First-principles data

1. AuCuIn (space group I4mm): LAK (remark: doubtful: it includes the strain energy of another functional's geometry) ΔHf -0.03 eV/atom
2. Ba3Bi2Na3P (space group P-62m): r2SCAN-L (remark: doubtful: it includes the strain energy of another functional's geometry) ΔHf -0.89 eV/atom
3. SSn2Te (space group Pmc2_1): PET-MAD-S 1.6 (machine-learned potential) ΔHf -0.35 eV/atom
4. Pb2SSe (space group Pmn2_1): WC (remark: doubtful: it includes the strain energy of another functional's geometry) ΔHf -0.54 eV/atom
5. CNNb2Ta2 (space group P3m1): BEEF-vdW (remark: doubtful: it includes the strain energy of another functional's geometry) ΔHf -0.68 eV/atom
6. Au2BaGeS2Se2 (space group P2_12_12): LDA ΔHf -0.72 eV/atom
7. Au2CuSn3 (space group Cmcm): PBEsol ΔHf -0.14 eV/atom
8. Ag3BaCaO6Sr (space group Cm): SevenNet-l3i5 (machine-learned potential) ΔHf -1.43 eV/atom